Computed values

DFT-r2SCAN gives LaI3 (R-3c) a volume of 47.7 Å³ per atom.

r2SCAN+rVV10 predicts that KGeNbO5 (P-1) has a volume of 13.2 Å³ per atom.

DFT-r2SCAN predicts that MnFe5Si2 (P4/mmm) has a volume of 11.1 Å³ per atom.

DFT-r2SCAN predicts that AgZn2GaSe4 (Pc) has a volume of 23.8 Å³ per atom.

r2SCAN+rVV10 predicts that AgGa3Sb2Te2 (P-4m2) has a volume of 29.4 Å³ per atom.

r2SCAN+rVV10 predicts that MgInN2 (I-42d) has a volume of 14.4 Å³ per atom.

DFT-r2SCAN predicts that Ba2MgNbO6 (Fm-3m) has a volume of 13.8 Å³ per atom.

r2SCAN+rVV10 gives CdIn3AsSe4 (P3m1) a volume of 27.9 Å³ per atom.